O3/CoSi2(111) adsorption system, bare substrate with Si-Co-Si trilayer termination, coverage 0.91 per nm², reacted: split into 2 × O (on Si) and O (on Co and Si), 2 O-O bonds opened by vdW-DF2 (remark: not checked against measurements; other products may be lower) -> E_ads for reactive adsorption from the gas phase (negative if exothermic) -11.07 eV
amorphous In2O3, O atom (neighbours In at 2.13 Å (which has 5 O), In at 2.24 Å (5 O), In at 2.29 Å (5 O), In at 2.52 Å (6 O); 2.71 Å from the defect) at an O vacancy (charge +2; the missing O was bonded to 3 In; nearest metals In at 2.2 Å, In at 2.4 Å, In at 2.6 Å, In at 3.2 Å and In at 3.6 Å) by LAK with a full core hole on r2SCAN geometries (remark: such values missed their lab check; a learned potential made the glass) -> O K-edge absorption onset shift relative to the same atom without the defect 0.12 eV, O K-edge XAS centroid shift vs. the same atom in the defect-free structure 0.14 eV
Ru (0001), bare, inhibitor layer of benzaldehyde (bound by benzaldehyde → C7H5O* + ½ H2), 1.57 nm² of surface per supercell by RPBE//r2SCAN+rVV10 (remark: r2SCAN+rVV10 missed its lab check on layers' densities and losses) -> differential reaction energy per molecule between coverages of 0 and 0.6 nm⁻² -0.72 eV, differential reaction energy per molecule between coverages of 0.6 and 1.3 nm⁻² -0.58 eV, differential reaction energy per molecule between coverages of 1.3 and 1.9 nm⁻² -0.29 eV, differential reaction energy per molecule between coverages of 1.9 and 2.5 nm⁻² 0.37 eV, differential reaction energy per molecule between coverages of 2.5 and 3.2 nm⁻² 0.99 eV
acetic acid adsorbed on fluorinated anatase TiO2(101), with 5.2 terminal F and 5.2 bridging F per nm², molecular adsorption, coverage 0.86 nm⁻² by r2SCAN+rVV10 -> total Bader charge summed over the adsorbate atoms, net of nuclear charge 0.14 e, change in vacuum level on adsorption -0.98 eV
added La atom in a-Si3N4, mean over the most stable site of each cell by DD-PBE0 on r2SCAN geometries (remark: not checked against measurements; a learned potential made the glass; the guest binds to a flaw of the glass in some cells; charge or spin leaves the guest in some cells) -> ε(+1/0) − E_v 3.59 eV
a-HfO2 slab with 6.7 surface OH per nm², tetrakis(dimethylamido)hafnium adsorbed, 10 Pa gas pressure, 1.19 nm² cell by transition-state theory on rev-vdW-DF2//r2SCAN+rVV10 (remark: not checked against measurements; includes a rearrangement of the surface; one patch of a glass that a learned potential made) -> log10 of the equilibrium fractional coverage by the intact molecule at 250 °C, ignoring reactions -4.2
one Mo atom on free-standing monolayer 1H-MoSe2 with two Se vacancies, one in each face and as close as they can be, where it lands by r2SCAN+rVV10 (remark: this method missed its lab check) -> absolute out-of-plane displacement from the sheet mid-plane 1.47 Å
added Rh atom in a-Al2O3, total charge +2, E_F halfway between the band edges, sample mean over cells with the metal at each cell's lowest-energy site by PBEsol on r2SCAN geometries (remark: not checked against measurements; a learned potential made the glass) -> solution energy referenced to bulk Rh 3.75 eV, solution energy with a gas-phase Rh atom as reference -2.93 eV
an NbOI2-type monolayer of NbOI2, in a form with the cell's two metals shifted opposite ways, on the polar form's lattice by DFT (r2SCAN) (remark: not checked against measurements) -> relative energy (polar phase set to zero) 5.20 meV per 8-atom cell
a-InGaZnO (In:Ga:Zn = 1:4:1), O atom (bonded to 2 Ga and 1 Zn; 3.91 Å from the defect) at an O vacancy holding one H (charge -1; as H on metal; the missing O was bonded to 1 In and 2 Ga; nearest metals Ga at 1.4 Å, In at 1.9 Å, Ga at 2.1 Å, In at 3.4 Å and Ga at 3.5 Å) by HSE06 on r2SCAN geometries (remark: such values missed their lab check; a learned potential made the glass; metals trap two of the electrons, and in HSE06 such forms are almost never as stable as charge +1) -> oxygen-17 quadrupolar coupling C_Q 4.72 MHz
Si(NCO)4 on the (101) face of low-cristobalite SiO2 bearing 4.9 single silanol groups per nm², molecular adsorption, coverage 0.61 nm⁻² by rev-vdW-DF2//r2SCAN+rVV10 (remark: the same calculation in r2SCAN+rVV10 missed its lab check) -> ΔE_ads (negative means binding) -0.71 eV
the aqueous equilibrium [Hf(OH)2(H2O)6]²⁺ + C6H6O2 ⇌ [Hf(C6H5O2)(OH)(H2O)5]²⁺ + 2 H2O, ligand, in any protonation state: catecholate by PBE0-D3(BJ)/SMD//B3LYP-D4 with 12 explicit outer waters (remark: not checked against measurements, and ωB97M-V/SMD's mean absolute error on binding constants is 1.8 log units) -> common logarithm of the reaction equilibrium constant at 25 °C 4.8
intermediate in the aqueous cleavage of the Ge-N bond of Ge(OH)3-NHGe(OH)3 (a cluster model of the oxidised surface of a nitride of Ge) by HF with H3O⁺, 3 further explicit waters, etchant at 1 mol/L, its parts already together, associative path; at this point: adduct by ωB97M-V/SMD//B3LYP-D4 -> WBI of the Ge–N bond to the leaving group 0.46, q_IAO(central Ge) 1.76 e, q_IAO(leaving N) -0.88 e, Wiberg bond index (WBI) for the new Ge-F bond 0.52
SiH3Cl adsorbed on Si0.5Ge0.5(100)-(2×1), with one H on each dimer atom, coverage 0.82 per nm², intact by HSE06-D3//r2SCAN+rVV10 (remark: not checked against measurements; one random arrangement of the alloy) -> ΔE_ads (negative means binding) -0.41 eV
a-Ta2O5 slab with 4.7 surface OH per nm², reaction O-H* + MoO2Cl2 → O-MoO2Cl* + HCl at a full inhibitor layer of bis(dimethylamino)dimethylsilane (bound by SiMe2(NMe2)2 + H* → SiC4H12N* + C2H7N; 3.1 per nm²), 1.27 nm² of surface per supercell by optB88-vdW//r2SCAN+rVV10 (remark: not checked against measurements; one patch of a glass that a learned potential made; the separated products may be too high; the slab has a lower form) -> E(separated products) − E(separated reactants) 0.41 eV
organosilicate glass (SiCOH) with one methyl group to each Si (modelled as Si22C22O33H66), reaction Si-O + HBr → Si-Br + H-O of one molecule with one Si-O bond, at one 1.63 Å bond picked as typical, with the attacked Si bonded to 3 O and 1 C, and the leaving O to 2 Si at an angle of 148° to the bond by PBE0-D3(BJ) on r2SCAN+rVV10 geometries (remark: the glass is a bond-switching model) -> calculated gamma-point energy gap of the simulation cell before exposure to the molecule 7.66 eV, calculated zone-center band gap of the supercell with the intact molecule next to the reaction site 7.58 eV, calculated band gap E_g at Γ for the transition structure 6.68 eV, calculated cell bandgap at the Γ point after the reaction 7.39 eV
the gas-phase dissociation GaCl3(OMe2) → GaCl2(OMe2) + Cl by PBE0-D3(BJ)//ωB97X-D3(BJ) (remark: not checked against measurements) -> bond dissociation energy at 0 K 4.36 eV
a-InGaZnO (In:Ga:Zn = 4:1:1), O atom (neighbours Zn at 2.00 Å (which has 4 O), In at 2.11 Å (5 O), In at 2.36 Å (5 O), In at 2.41 Å (5 O)), no defects, quench #3, broadening = 1 eV, energy calibrated to expt. ZnO peak by r2SCAN with half a core hole (remark: not checked against measurements; a learned potential made the glass) -> absolute height of the 1st of 2 peaks in the oxygen K-edge absorption spectrum 1.35 Mb, X-ray absorption cross-section σ at the 2nd of 2 O K-edge peaks 0.92 Mb
gaseous MoCl4(OEt), name: tetrachloro(ethoxo)molybdenum by B2GP-PLYP-D3(BJ)//ωB97X-D3(BJ) (remark: not checked against measurements) -> vertical ionization energy 8.41 eV, vertical electron affinity 2.84 eV, adiabatic electron affinity EA_ad 3.40 eV, vertical electron detachment energy of the anion 3.63 eV
C2H5 on γ-phase TiAl(110) with Al termination, slab area 1.37 × 10⁻¹⁴ cm² per cell by rev-vdW-DF2 (remark: not checked against measurements; the surface itself rearranges) -> mean energy of formation per adsorbate from CH4(g) and H2(g) at 6.6 per nm² 1.27 eV
a-InGaZnO (In:Ga:Zn = 2:1:1), Zn atom (neighbours O at 1.89, 1.90 and 1.97 Å; nearest metal In at 2.97 Å; 1.92 Å from the defect) at an O vacancy (charge +1; the missing O was bonded to 3 In and 1 Zn; nearest metals Zn at 1.9 Å, In at 2.0 Å, In at 2.4 Å, In at 2.7 Å and Zn at 3.5 Å) by LAK on r2SCAN geometries (remark: a learned potential made the glass; this form is never the stable one in HSE06) -> l = 0 component of the spin population in the atom's PAW augmentation sphere 0.009 electrons, p-projected spin density integrated over the atomic PAW sphere 0.026 electrons, d-projected spin population within the atomic PAW sphere 0.017 electrons
reaction RhCp(CO)* → Rh(CO)* + (Cp)* on Si-terminated MnP-type RhSi(011) (axes b < a < c) by RPBE//rev-vdW-DF2 (remark: this method puts whole depositions too far uphill) -> ΔE_r (each adsorbed species calculated separately) 0.40 eV
the reaction H2* → 2 H* on Mo(321) precovered with 10.8 F per nm², 1.11 nm² cell by harmonic transition-state theory on RPBE//rev-vdW-DF2 -> decadic logarithm of the forward rate coefficient in s⁻¹ at 200 °C 4.4, decadic logarithm of the forward rate coefficient in s⁻¹ at 300 °C 5.4, decadic logarithm of the forward rate coefficient in s⁻¹ at 400 °C 6.1, log10 k_b (s⁻¹ per site, unit coverages) at 300 °C 6.2, log10 γ (reaction probability per gas-phase collision with the surface, no blocking by the layer, 300 °C) -7.3
first intermediate in the aqueous oxidation of the Si-As bond of Si(OH)3-AsH2 (a cluster model of arsenic-doped silicon) by peracetic acid, 3 further explicit waters, etchant at 1 mol/L, multistep oxidation; at this point: with the bond whole after the oxidant has split by ωB97M-V/SMD//B3LYP-D4 -> WBI of the Si–As bond to the leaving group 0.65, q_IAO(central Si) 1.72 e, q_IAO(leaving As) 0.84 e
a regular O atom near the interface of amorphous Al2O3 on β-Ga2O3(-201), 3.1 Å into the amorphous Al2O3 from interface 1, total charge +1, reaction: O-H → H on another O, sought towards the channel's middle by DFT (r2SCAN) (remark: one path at one site in one model; not checked against measurements) -> barrier for the forward reaction 0.21 eV, reverse reaction barrier 0.30 eV, reaction energy, ΔE -0.09 eV
loss of one H atom from adsorbed CH3N(CH2)CH3 to the W(110) surface, leaving CH3N(CH)CH3* and H* by r2SCAN+rVV10//rev-vdW-DF2 (remark: the same calculation in rev-vdW-DF2 missed its lab check) -> reaction barrier measured from the adsorbed reactant 0.52 eV
a-InGaZnO (In:Ga:Zn = 5:1:3), O atom (bonded to 3 In and 1 Zn; 3.74 Å from the defect) at interstitial H (charge +1; as a hydroxyl; nearest metals In at 2.5 Å, In at 2.7 Å, Zn at 2.8 Å, In at 2.9 Å and In at 3.0 Å) by DFT (r2SCAN) (remark: such values missed their lab check; a learned potential made the glass) -> oxygen-17 quadrupolar coupling C_Q -1.86 MHz, EFG asymmetry parameter η 0.42
amorphous Al2O3 with 7.2 F per nm², surface F atom (bonded to 2 Al; level with the surface's top heavy atom; one of 2 alike) by r2SCAN on r2SCAN+rVV10 geometries (remark: one small patch, and a learned potential made the glass; the surface is metastable, as it has a lower form) -> Bader charge on F in the ground state -0.87 e, Bader atomic charge q(F) in the core-hole final state, hole charge counted -0.03 e, range of initial-state F 1s core-level shifts among like atoms (max − min) 0.47 eV
one Mn atom on free-standing monolayer 1T-HfS2 with one S vacancy in the upper face, where it lands from below by r2SCAN+rVV10 (remark: the spin state depends on the k-mesh) -> Hirshfeld-partitioned spin magnetization on Mn 3.15 μ_B, total spin magnetic moment 1 μ_B
cubic BAs [F-43m, #216], F_As defect, uncharged defect, fluorine relaxed away from the ideal site by HSE06 (partly with r2SCAN force constants) + T-matrix and Boltzmann transport (remark: the same calculation in r2SCAN missed its lab check; from a small supercell, whose images affect the defect strongly) -> n_defect for a 10% reduction in κ_L at 300 K 2.7e+17 cm⁻³, n_defect for a 50% reduction in κ_L at 300 K 2.7e+18 cm⁻³
InGaZnO4 (amorphous, low density, 5.53 g/cm³), Ga atom (bonded to 4 O at 1.83 to 1.90 Å) (the lower in coupling of 2 such), non-defective cell, melt-quench realization 5 by r2SCAN with semicore states (remark: such values missed their lab check; a learned potential made the glass) -> ⁷¹Ga C_Q -17.4 MHz
beta-Si3N4, (P_Si + O_N) complex, charge -1, spin 1/2, on the N site with 3 Si at a mean 1.73 Å, about C1 symmetry, nucleus: Si with 4 N at 1.72 to 1.74 Å, 2.58 Å from the atom with the most spin by PBEsol on HSE06 geometries (remark: this charge is never the stable one; the isotropic part lacks core polarization) -> ²⁹Si a_iso -13.5 MHz, ²⁹Si dipolar hyperfine coupling T (A∥ = a_iso + 2T) -2.56 MHz